Computed values

Calculations on Hf3PdCoNiAl3 in P-6, No. 174 with PET-OMat-S (machine-learned potential) yield an incompressibility of 137 GPa. With PET-OMat-S (machine-learned potential), we obtain for Co3Cu3C2 in R32, No. 155 an incompressibility of 176 GPa. With PET-OMat-S (machine-learned potential), we obtain for Ni3AuIn2 in P6/mmm, No. 191 an incompressibility of 109 GPa. Calculations on WMoPt2 in P4/mmm, No. 123 with DFT (PBEsol) yield an incompressibility of 314 GPa. Calculations on AgYTe2 in I-42d, No. 122 with DFT (PBEsol) yield an incompressibility of 41 GPa. Calculations on Y2AsBi in P4/mmm, No. 123 with SevenNet-0 (machine-learned potential) yield an incompressibility of 66 GPa. With rVV10, we obtain for L12 Ni3Ge in Pm-3m, No. 221 an incompressibility of 182 GPa. With PET-OMat-S (machine-learned potential), we obtain for Co6CuAu in P2/m, No. 10 an incompressibility of 176 GPa. Calculations on LaAu2ScO4 in C2/m, No. 12 with SevenNet-l3i5 (machine-learned potential) yield an incompressibility of 107 GPa. Calculations on Sc3Fe2Mn6Ni in R-3m, No. 166 with PET-OMat-S (machine-learned potential) yield an incompressibility of 109 GPa. Calculations on Ac2HfN2Se2 in I4/mmm with SevenNet-0 (machine-learned potential) yield an incompressibility of 102 GPa. Experiment gives SnO2 (P42/mnm) a bulk modulus of 205 GPa. With GAM, we obtain for SnO2 in I-42d, No. 122 an incompressibility of 17 GPa.